Compound, System, Theory, Remark, Result
HfI4 adsorbed on the bare (110) facet of Mo, "adsorbed as the whole molecule, 0.89 per square nanometre", r2SCAN+rVV10, "this method missed its lab check; partly dissociated, with a bond stretched by over 18%", E_ads (negative for stable adsorption) -5.70 eV
atomic Br adsorbed on Si-terminated hexagonal MoSi2(10-11), -, rev-vdW-DF2, this method missed its lab check; the surface itself rearranges, "adsorption energy (negative values indicate binding) -3.13 eV; formation energy (reference species: HBr(g), H2(g)) -1.45 eV"
BH2N(C(CH3)(NCH3))(CH3)(ads) on Co(0001), -, RPBE//rev-vdW-DF2, the same calculation in rev-vdW-DF2 missed its lab check, "adsorption energy (negative values indicate binding) -0.54 eV; ΔE_form (ref. BH3(g), NH3(g), CH4(g), H2(g)) 3.51 eV"
"SiHMe3 adsorbed on hydroxylated monoclinic ZrO2(-111), with 4.5 bridging OH per nm²", "adsorbed as the whole molecule, 0.75 per square nanometre", RPBE-D3//r2SCAN+rVV10, not checked against measurements, E_ads (negative for stable adsorption) -0.69 eV
HfCl4 on 4H-polytype SiC(0001) whose top Si atoms each carry one H, "adsorbed as the whole molecule, 1.02 per square nanometre", RPA+rSE@PBEsol//r2SCAN+rVV10, not checked against measurements, E_ads (negative for stable adsorption) -0.30 eV
"F2(ads) on dehydrated amorphous SiO2, 1.4 free OH per 100 Å², strained Si exposed", "adsorbed as the whole molecule, 0.69 per square nanometre", HSE06-D3//r2SCAN+rVV10, "the same calculation in r2SCAN+rVV10 missed its lab check; one small patch, and a learned potential made the glass; the surface is metastable, as it has a lower form; at best metastable, as a reacted form is lower in r2SCAN+rVV10", E_ads (negative for stable adsorption) -0.11 eV
HfCl4 on a TiN(111) slab whose next N layer is fully exchanged for F, "adsorbed as the whole molecule, 1.08 per square nanometre", r2SCAN+rVV10, "not checked against measurements; an idealized termination; at best metastable, as a reacted form is lower in r2SCAN+rVV10", E_ads (negative for stable adsorption) -0.44 eV
"RuO4(ads) on RuAl(100) (Al-term., 2.8 CH3CH(CH2)CH3/nm² preadsorbed)", surface cell area 1.07 nm², r2SCAN+rVV10//rev-vdW-DF2, "the same calculation in rev-vdW-DF2 missed its lab check on clean surfaces; the surface itself rearranges; the layer rearranges into a higher form than its reference, and a lower one may exist", adsorption energy (negative values indicate binding) -7.93 eV; ΔE_ads relative to the clean surface (positive = weaker adsorption) 0.35 eV
CF2O adsorbed on Ir(111), -, RPBE//rev-vdW-DF2, the same calculation in rev-vdW-DF2 missed its lab check, "adsorption energy (negative values indicate binding) 0.44 eV; ΔE_form (ref. H2O(g), CH4(g), HF(g), H2(g)) 3.43 eV"
"EtCpH adsorbed on hydroxylated α-Al2O3(0001), with 15.3 bridging OH per nm²", "adsorbed as the whole molecule, 0.73 per square nanometre", ωB97M-V//r2SCAN+rVV10, not checked against measurements, E_ads (negative for stable adsorption) -0.80 eV
SiCl4 on Si(111) terminated by one F atom per surface Si atom, "adsorbed as the whole molecule, 0.87 per square nanometre", ωB97M-V//r2SCAN+rVV10, not checked against measurements; an idealized termination, E_ads (negative for stable adsorption) -0.29 eV
PCl3 on the hydroxylated (-111) facet of monoclinic-phase HfO2 bearing both terminal (2.3 nm⁻²) and bridging (2.3 nm⁻²) OH, "adsorbed as the whole molecule, 0.76 per square nanometre", r2SCAN+rVV10, "not checked against measurements; at best metastable, as a reacted form is lower in r2SCAN+rVV10", E_ads (negative for stable adsorption) -0.91 eV
CF2 adsorbed on the bare (110) facet of W, "adsorbed as the whole molecule, 0.88 per square nanometre", RPA@PBEsol//r2SCAN+rVV10, "not checked against measurements; at best metastable, as a reacted form is lower in r2SCAN+rVV10", E_ads (negative for stable adsorption) -2.08 eV
NH3 on the clean bixbyite In2O3(111) surface, "adsorbed as the whole molecule, 0.56 per square nanometre", RPA@PBEsol//r2SCAN+rVV10, -, E_ads (negative for stable adsorption) -0.96 eV
CH2CNH* on the Ni-terminated δ-Ni2Si(100) surface (axes b < a < c), -, rev-vdW-DF2, this method missed its lab check, "adsorption energy (negative values indicate binding) -2.05 eV; formation energy relative to CH4(g), NH3(g) and H2(g) 2.26 eV"
substrate-free MoS2 monolayer with sulfur vacancies on 1/16 of its top-face S sites and adsorbed HCl, "adsorbed as the whole molecule, 0.72 per square nanometre", r2SCAN+rVV10, not checked against measurements, E_ads (negative for stable adsorption) -0.24 eV
Ti(NMe2)4 adsorbed on bare AlN(10-10), "coverage 0.59 per nm², intact", rev-vdW-DF2//r2SCAN+rVV10, "not checked against measurements; partly dissociated, with a bond stretched by over 18%", E_ads (negative for stable adsorption) -4.20 eV
N2(ads) on CoAl(110) with Al/Co termination, -, r2SCAN+rVV10//rev-vdW-DF2, the same calculation in rev-vdW-DF2 missed its lab check; the slab's lower magnetic state isn't used, "adsorption energy (negative values indicate binding) -1.07 eV; formation energy (reference species: NH3(g), H2(g)) 0.92 eV"
Al(N(CH3)2)2(acac)/NiAl(110) (Al/Ni-terminated), acac: acetylacetonate, r2SCAN+rVV10//rev-vdW-DF2, the same calculation in rev-vdW-DF2 missed its lab check, "adsorption energy (negative values indicate binding) -2.25 eV; E_form (ref. Al(s), CH4(g), H2O(g), NH3(g), H2(g)) 5.64 eV"
"SiCl4 adsorbed on GaN(0001), F-terminated at θ = 3/4 with respect to top Ga", "adsorbed as the whole molecule, 0.95 per square nanometre", RPBE-D3//r2SCAN+rVV10, "not checked against measurements; partly dissociated, with a bond stretched by over 18%; the slab has an unscreened polarization field; at best metastable, as a reacted form is lower in r2SCAN+rVV10; a bond of the surface opens", E_ads (negative for stable adsorption) -0.71 eV
"SiMeCl3 adsorbed on hydroxylated anatase TiO2(001), with 4.7 terminal OH per nm²", "adsorbed as the whole molecule, 0.78 per square nanometre", ωB97M-V//r2SCAN+rVV10, not checked against measurements; the real surface's reconstruction is left out, E_ads (negative for stable adsorption) -0.84 eV
Al(C2H5)3 adsorbed on Al-terminated θ-CuAl2(001) precovered with 4.1 C2H5 per nm², 1.46 nm² cell, rev-vdW-DF2, this method missed its lab check on clean surfaces; the surface itself rearranges, adsorption energy (negative values indicate binding) -0.64 eV
CH4 adsorbed on β-Si3N4(0001) with 6.0 OH and 6.0 NH per nm², "coverage 0.67 per nm², intact", r2SCAN+rVV10, "not checked against measurements; the surface is metastable, as it has a lower form", E_ads (negative for stable adsorption) -0.17 eV
"MeOH adsorbed on Ru(0001), with a quarter layer of O in hcp hollows (2×2)", "coverage 0.99 per nm², intact", RPBE, not checked against measurements, E_ads (negative for stable adsorption) -0.33 eV